Computed values

- InAlP2 (P-4m2) with Ge on 3.12% of the In sites (3.4×10²⁰ cm⁻³), ordered alloy, periodic array of neutral dopants, at the undoped r2SCAN lattice, no spin-orbit coupling: TASK on r2SCAN geometries (remark: not checked against measurements) band velocity relative to the undoped band's (corrected for the array's band folding, conduction band, at the level that one electron per dopant would reach) 0.89, spectral weight kept by the unfolded band (conduction band, at the level that one electron per dopant would reach) 100 %, share of the band on Ge (conduction band, at the level that one electron per dopant would reach) 4.2 %, share of the band on the replaced atom before doping (conduction band, at the level that one electron per dopant would reach) 1.3 %
- TiN (space group Fm-3m, No. 225), ordered alloy with P substituting for 1 of 8 N atoms, neutral Ti8N7P cell of symmetry Fm-3m, in tension along [100], other stresses relaxed: r2SCAN transverse strain (along [010], at 1% tensile strain) -0.2 %, transverse strain (along [010], at 2.5% tensile strain) -0.4 %, transverse strain (along [010], at 5% tensile strain) -0.8 %, transverse strain (along [010], at 7.5% tensile strain) -1.2 %, transverse strain (along [010], at 10% tensile strain) -1.5 %, transverse strain (along [010], at 12.5% tensile strain) -1.8 %